DFT results

Within MACE-MPA-0 (machine-learned potential), Hf2NbN3 (space group I4/mmm) is found to have an E_form of -1.55 eV atom⁻¹.
MoIrO6 (space group P4/mmm) was studied in optB88-vdW, where its DOS(E_F) equals 0.373 states/eV per atom.